DFT results

Pd3AuBi2Sb6 (R-3)
functional: PET-OMat-S (machine-learned potential)
heat of formation: -0.23 eV atom⁻¹

SrLaTeSe (R3m)
functional: DFT (PBEsol)
heat of formation: -1.81 eV atom⁻¹

RhSn2 (I4/mcm)
functional: HSE06 hybrid DFT
remark: doubtful: it includes the strain energy of another functional's geometry
heat of formation: -0.51 eV atom⁻¹

CaRh2GaGe (P4/nmm)
functional: r²SCAN-L
remark: doubtful: it includes the strain energy of another functional's geometry
heat of formation: -0.76 eV atom⁻¹

ScZrNi4Al2 (P-6m2)
functional: DFT (PBEsol)
heat of formation: -0.62 eV atom⁻¹

LiCl (P42/mnm)
functional: r2SCAN meta-GGA
heat of formation: -2.06 eV atom⁻¹
measured: LiCl (NaCl structure, Fm-3m): formation enthalpy -96 kcal/mol (298 K)

AuAl (I4/mcm)
functional: DFT (PBEsol)
heat of formation: -0.30 eV atom⁻¹
measured: AuAl (phase not stated): formation enthalpy -77.4 kJ/mol (assumed ordered)

Hf2Zn2Ga (P4/mbm)
functional: DFT (PBEsol)
heat of formation: -0.31 eV atom⁻¹